We ran r²SCAN+U on AgPbFeF6 (P42nm, #102) and found that its magnetic moment per atom is 0.00 μB per atom. When Ti2V (Cmmm, #65) is calculated with r2SCAN (remark: metallic, and in good metals electrons carry most of the heat), the Pugh's ductility index (B/G) is 2.73, the longitudinal acoustic velocity is 5.68 km s⁻¹, the transverse sound velocity is 2.82 km s⁻¹, the average acoustic velocity is 3.16 km s⁻¹, the Debye temperature θD is 370 K and the κL,min is 0.97 W/(m K). When Ti2FePdCu2Al2 (P-4m2) is calculated with r²SCAN + SOC, the magnetocrystalline anisotropy energy per unit volume is 0.051 MJ/m³ and the magnetic anisotropy energy (MAE) is 0.035 meV per magnetic atom. When Gd2MoO3(SeO3)3 (P-1, #2) is calculated with HSE06, the theoretical Eg (direct) is 4.27 eV. We ran r2SCAN on Ce6Mg23P (Fm-3m, #225) and found that its volume scaling exponent of the magnetic moment is 0.20 and its incompressibility K is 39.9 GPa. We ran r2SCAN on Sc3In5 (Cmmm) and found that its heat of formation is -0.47 eV/atom. We ran r2SCAN on TaWMo (Fmm2, #42) and found that its unscreened Drude plasma energy is 7.24 eV, its lowest bare plasma energy over all polarisations is 6.89 eV, its lowest plasmon energy is 10.61 eV, its plasmonic figure of merit −ε′/ε″ at 633 nm is 0.15, its solar absorptivity of the opaque material is 35 % and its visible transmittance T_vis at a film thickness of 10 nm is 19 %. When BiZnF5 (C2/c, #15) is calculated with r²SCAN shifted to the HSE06 gap, the refractive index at 4° from [001] at a wavelength of 589 nm is 1.62, the refractive index nearly perpendicular to (100) at a wavelength of 589 nm is 1.64 and the refractive index nb at 589 nm is 1.64. When gallium bismuthide (GaBi) (C2/m, #12) is calculated with r²SCAN+rVV10, the interband part of Im ε(ω) at a photon energy of 0.5 eV is 72, the interband part of Im ε(ω) at a photon energy of 0.75 eV is 38, the interband part of Im ε(ω) at a photon energy of 1 eV is 35, the interband part of Im ε(ω) at a photon energy of 1.25 eV is 31, the interband part of Im ε(ω) at a photon energy of 1.5 eV is 35 and the interband part of Im ε(ω) at a photon energy of 2 eV is 21. We ran r2SCAN on Y2Zn3Ge (Fmmm, #69) and found that its R(450 nm) is 42 %, its R(550 nm) is 44 %, its R(633 nm) is 50 % and its R(650 nm) is 51 %. When Ag3SnTe2 (C2/m, #12) is calculated with r²SCAN+rVV10, the principal component of the electric field gradient at the tin site is -35.0 ×10²¹ V/m² and the electric field gradient asymmetry η at the tin nucleus is 0.15. We ran r2SCAN on Ti4Mo (I4/m, #87) and found that its B0 is 121 GPa. When Rb2Tl3OsO6 (C2/m, #12) is calculated with r2SCAN, the heat of formation is -1.17 eV/atom. We ran r2SCAN on Ca2La3Ir2 (C2/m, #12) and found that its theoretical band gap is 0.00 eV. We ran r²SCAN+rVV10 on AgCuInGaTe4 (I-4, #82) and found that its principal component of the electric field gradient at the silver site is 1.84 ×10²¹ V/m², its electric field gradient asymmetry η at the silver nucleus is 0.00, its principal component of the electric field gradient at the copper site is 0.35 ×10²¹ V/m², its electric field gradient asymmetry η at the copper nucleus is 0.00, its unsigned quadrupole coupling constant (QCC) of Cu is 1.87 MHz and its max. NQR freq. (Cu) is 0.933 MHz. We ran r2SCAN on CuInCrS4 (Imma) and found that its magnetic moment per atom is 0.29 μB per atom.